Calculated properties

- Hf2TaS5Te (P3m1), neutral Hf interstitial, 36-atom cell: vdW-DF3-opt1 D(E) averaged from about 0.4 eV below to about 0.4 eV above EF 0.311 states/eV per atom
- Ca5Sn3H (#69), Pb replacing Ca (PbCa) (4-fold site), sublattice concentration 1/20: r2SCAN D(E) averaged from about 0.4 eV below to about 0.4 eV above EF 0.371 states/eV per atom